With r²SCAN+rVV10, we obtain for GaAl5P6 (gallium aluminum phosphide) [P31m] a volume of 20.4 Å³/atom.
With DFT-PBEsol, we obtain for Zr10ON10 [R3m] a formation energy of -1.96 eV/atom.
With DFT-r2SCAN, we obtain for the (20-1) face of Zr-Pd-Cu-Au compound Zr5Pd5Cu2Au8 [P2/c] a surface energy of 1.53 J/m2.
Calculations on the (20-1) face of V-Mn-Fe compound V7Mn6Fe2 [P2/m] with DFT-r2SCAN yield a surface energy of 2.31 J/m2.
With DFT-HSE06, we obtain for As2O5 [P41212] a calculated least direct gap of 3.69 eV and a calculated band gap with spin-orbit coupling of 3.69 eV.
With the study of doping limits (r²SCAN, against HSE06's band edges), we obtain for Zn2PtO4 (zinc platinum oxide) [Cmm2] a p-type doping limit above the valence-band top of 0.06 eV, a n-type doping limit below the conduction-band bottom of 1.22 eV and a lower doping limit of 0.06 eV.
Calculations on ZrSn2O6 (zirconium tin oxide) [Pbcn] with DFT-HSE06 yield a calculated least direct gap of 4.33 eV.
With r²SCAN+rVV10, we obtain for Ba2CeN2 [C2/m] a largest atomic moment of 0.53 μB, a magnetisation of 0.00 T, a size of the spin polarisation at Fermi level of 0.00 % and a lead of parallel spins over the best other order of -9 meV per magnetic atom.